DFT (r2SCAN) predicts that YPd₄Sb₂(001) (P4₂/mnm) (film thickness 6.5 Å) has an electronic DOS in a window of about ±0.2 eV centered on the Fermi energy of 0.471 states/eV per atom.
DFT (PBEsol) gives a (110) film of CaLaZnIn (roughly 8 Å in thickness, outermost Ca sites occupied by Ba) (remark: doubtful) an electronic DOS in a window of about ±0.2 eV centered on the Fermi energy of 0.702 states/eV per atom.
MS-PBEl predicts that a (110) film of Au₄Si (with a thickness of about 8 Å) (remark: doubtful) has an electronic DOS in a window of about ±0.2 eV centered on the Fermi energy of 0.201 states/eV per atom.
MS1 predicts that the (110) surface of TiNi4 (I4/m) (11.9 Å film) has an electronic DOS in a window of about ±0.2 eV centered on the Fermi energy of 1.174 states/eV per atom.
HSE03 predicts that the (0001) surface of RhCo3 (P63/mmc) (8.1 Å film) (remark: doubtful: the cells may be in different spin or electronic states, so their differences needn't come from the stated change) has an electronic DOS in a window of about ±0.2 eV centered on the Fermi energy of 0.394 states/eV per atom, a spin polarization around the Fermi energy of -39.14 % and a largest on-site spin moment of 2.252 Bohr magnetons.
rev-vdW-DF2 gives the (101) surface of RhCu2Al3 (P4/mmm) (11.4 Å film) an electronic DOS in a window of about ±0.2 eV centered on the Fermi energy of 0.325 states/eV per atom.
hybrid DFT (HSE06) predicts that ZrIn₂Ga (I4/mmm) has an electronic DOS in a window of about ±0.2 eV centered on the Fermi energy of 0.242 states/eV per atom and a mean magnitude of the group velocity on the Fermi surface of 9.014 10⁵ m/s.
DFT (PBEsol) predicts that Fe₄Co₄Ni₅(100) (I4/m) (film thickness 8.9 Å) has an electronic DOS in a window of about ±0.2 eV centered on the Fermi energy of 1.059 states/eV per atom, a spin polarization around the Fermi energy of -65.38 % and a largest on-site spin moment of 3.083 Bohr magnetons.
DFT (r2SCAN) predicts that Nb₂Si(101) (I4/mcm) (film thickness 9.8 Å) has an electronic DOS in a window of about ±0.2 eV centered on the Fermi energy of 0.788 states/eV per atom.
DFT (r2SCAN) gives a (100) film of TiWCu (roughly 8 angstroms thick, using the ordered phase's crystallographic axes, outermost copper atoms replaced by silver) an electronic DOS in a window of about ±0.2 eV centered on the Fermi energy of 0.647 states/eV per atom, a spin polarization around the Fermi energy of 10.55 % and a largest on-site spin moment of 0.823 Bohr magnetons.
r2SCAN+SOC gives ScPdSi(001) (Pnma) (film thickness 3.7 Å) an electronic DOS in a window of about ±0.2 eV centered on the Fermi energy of 0.732 states/eV per atom.
DFT (r2SCAN) predicts that Fe₅Sn(101̄0) (P3̄m1) (film thickness 3.5 Å) has an electronic DOS in a window of about ±0.2 eV centered on the Fermi energy of 0.636 states/eV per atom and a largest on-site spin moment of 3.031 Bohr magnetons.
r2SCAN+rVV10 gives NiCu₈ (I4/mmm) an electronic DOS in a window of about ±0.2 eV centered on the Fermi energy of 0.304 states/eV per atom.
DFT (PBEsol) gives HfV₆Sn₆(101̄1) (P6/mmm) (film thickness 8.3 Å) an electronic DOS in a window of about ±0.2 eV centered on the Fermi energy of 0.749 states/eV per atom.
DFT (PBEsol) predicts that TaWCr₂(110) (Fm3̄m) (film thickness 4.3 Å) has an electronic DOS in a window of about ±0.2 eV centered on the Fermi energy of 1.332 states/eV per atom.
r2SCAN+SOC gives the (100) surface of Ta8Pt (I4/mmm) (19.2 Å film) an electronic DOS in a window of about ±0.2 eV centered on the Fermi energy of 0.844 states/eV per atom.
WC gives Hf₅Ru₄Ni (P4/mmm) an electronic DOS in a window of about ±0.2 eV centered on the Fermi energy of 0.608 states/eV per atom.
hybrid DFT (HSE06) predicts that Sc₅Pt₄Sn(110) (P4/mmm) (film thickness 9.2 Å) has an electronic DOS in a window of about ±0.2 eV centered on the Fermi energy of 0.339 states/eV per atom.
DFT (PBEsol) gives the (100) surface of WFe2Ni (I-4m2) (5.4 Å film) an electronic DOS in a window of about ±0.2 eV centered on the Fermi energy of 1.095 states/eV per atom, a spin polarization around the Fermi energy of -15.14 % and a largest on-site spin moment of 2.668 Bohr magnetons.
HSE12s gives La₃CoAl₃Sn₂(101̄0) (P6̄2m) (film thickness 19.2 Å) an electronic DOS in a window of about ±0.2 eV centered on the Fermi energy of 0.407 states/eV per atom.
MVS gives the (110) surface of ZrTiPd (P4/mmm) (9.0 Å film) an electronic DOS in a window of about ±0.2 eV centered on the Fermi energy of 1.028 states/eV per atom.
r2SCAN-L gives Y3PSb2 (I4/mmm) an electronic DOS in a window of about ±0.2 eV centered on the Fermi energy of 0.104 states/eV per atom.
LDA (VWN) gives a sheet of Ti2CF2 (P-3m1) (3 layers) an electronic DOS in a window of about ±0.2 eV centered on the Fermi energy of 0.364 states/eV per atom.
DFT (r2SCAN) predicts that a (101) film of V₆Ga₂C (roughly 9 angstroms thick, using the ordered phase's crystallographic axes, outermost vanadium atoms replaced by tungsten) has an electronic DOS in a window of about ±0.2 eV centered on the Fermi energy of 0.768 states/eV per atom.
DFT (PBEsol) predicts that CaPtAl₂(112̄0) (R3m) (film thickness 8.6 Å) has an electronic DOS in a window of about ±0.2 eV centered on the Fermi energy of 0.475 states/eV per atom.
hybrid DFT (HSE06) gives a (110) film of WRu₃Al₂ (~8 Å thick ({110} of the parent cubic lattice), outermost Al replaced by Ga) an electronic DOS in a window of about ±0.2 eV centered on the Fermi energy of 0.408 states/eV per atom.
SCAN+rVV10 predicts that a (0001) film of Ca₃Mg₄Y₂ (roughly 10 angstroms thick, using the ordered phase's crystallographic axes, outermost calcium atoms replaced by barium) has an electronic DOS in a window of about ±0.2 eV centered on the Fermi energy of 1.128 states/eV per atom.
hybrid DFT (HSE06) predicts that a (110) film of thorium monoselenide (with a thickness of about 10 Å) has an electronic DOS in a window of about ±0.2 eV centered on the Fermi energy of 0.809 states/eV per atom.
r2SCAN+SOC predicts that Hf₂PdSi₂ (Immm) has an electronic DOS in a window of about ±0.2 eV centered on the Fermi energy of 0.492 states/eV per atom.
DFT (r2SCAN) gives Ba₂LaO₃ (Immm) an electronic DOS in a window of about ±0.2 eV centered on the Fermi energy of 0.265 states/eV per atom.
hybrid DFT (HSE06) predicts that RhNi₃(100) (I4/mmm) (film thickness 5.3 Å) (remark: doubtful: the cells may be in different spin or electronic states, so their differences needn't come from the stated change) has an electronic DOS in a window of about ±0.2 eV centered on the Fermi energy of 0.231 states/eV per atom, a spin polarization around the Fermi energy of -2.36 % and a largest on-site spin moment of 1.102 Bohr magnetons.
DFT (r2SCAN) gives Nb₄CrN₅ (I4/m) an electronic DOS in a window of about ±0.2 eV centered on the Fermi energy of 0.369 states/eV per atom, a spin polarization around the Fermi energy of 20.84 % and a largest on-site spin moment of 2.544 Bohr magnetons.